compound & symmetry & case & theory & result \\
\hline
WIr$_3$ & Pm$\bar{3}$m & neutral antisite Ir on the W sublattice (Ir$_{W}$), 32-atom host supercell & hybrid DFT (HSE06) & DOS near E$_F$ (about ±0.4 eV) 0.494 states/eV per atom \\
Ag$_2$GeS$_2$Se & Cmc2$_1$ & - & HSE12s & calculated smallest direct gap 1.652 eV \\
MgZn4S4Se & Imm2 & Ga substituting for Mg, 1 in 5 & DFT (r2SCAN) & net spin magnetic moment per cell 0.986 μ_B; maximum atom-resolved spin moment 0.264 μ_B \\
MgHfZn2 & Fm-3m & (110) surface, 9.1 Å film & hybrid DFT (HSE06) & calculated electronic band gap 0.00 eV \\
Cu$_{11}$Ga$_3$ & Pm & Cd substitutional on Ga (Cd$_{Ga}$) (site 1 of 2), substituted fraction x = 1/6 & DFT (PBEsol) & substitution energy 0.78 eV \\
Ca$_2$AuGa & P4/mmm & - & DFT (PBEsol) & DOS near E$_F$ (about ±0.2 eV) 0.547 states/eV per atom; modulus of rigidity (Hill average) 24.44 GPa; Young's modulus E in the Hill approximation 62.71 GPa; second-order elastic constant C$_{11}$ 71.00 GPa; second-order elastic constant C$_{12}$ 37.39 GPa; second-order elastic constant C$_{13}$ 39.74 GPa \\
Ba2Pd3As3 & Immm & Sr substituting for Ba (next to 8 As and 6 Pd), 1 in 8 & DFT (r2SCAN) & DOS near E$_F$ (about ±0.4 eV) 0.335 states/eV per atom \\
Ga$_3$Al$_2$As$_5$(100) surface & I$\bar{4}$m2 & 6.0 Å thick film & DFT (r2SCAN) & ionization potential 5.40 eV \\
SnSiTe3 & P-31m & - & rev-vdW-DF2 & DOS near E$_F$ (about ±0.4 eV) 0.362 states/eV per atom \\
Sn$_3$Si$_6$C & Imm2 & - & PET-MAD-S 1.6 (machine-learned potential) & modulus of rigidity (Hill average) 42.53 GPa; Young's modulus E in the Hill approximation 108.0 GPa; ν$_{VRH}$ 0.269; estimated Vickers hardness (empirical correlation) 6.422 GPa; polycrystalline longitudinal sound velocity 5.728 km s⁻¹; transverse wave speed c$_T$ in a polycrystalline solid 3.218 km s⁻¹ \\
La3Ni3Au3Sn5Sb & P2 & far pair & optB88-vdW & DOS near E$_F$ (about ±0.4 eV) 0.439 states/eV per atom \\
Pd$_3$AuBi$_2$Sb$_6$(0001) surface & R$\bar{3}$ & 7.4 Å thick film & DFT (r2SCAN) & work function 4.01 eV \\
Zr$_2$Zn$_2$GaAl & - & thin (11$\bar{2}$0)-oriented layer, roughly 8 Å in thickness, outermost Al sites occupied by In & AM05 & DOS near E$_F$ (about ±0.2 eV) 0.618 states/eV per atom \\
rhombohedral Ge$_4$Sb$_2$Te$_7$ & - & neutral antisite Te on the Sb sublattice (Te$_{Sb}$), 52-atom simulation cell, with respect to the elemental phases & rVV10 & formation energy E$_f$ 0.99 eV \\
Hf$_5$Ru$_4$In(110) surface & P4/mmm & 4.5 Å thick film & hybrid DFT (HSE06) & calculated electronic band gap 0.00 eV \\
MoIr2 & I41/amd & - & SCAN+rVV10 & DOS near E$_F$ (about ±0.4 eV) 0.666 states/eV per atom \\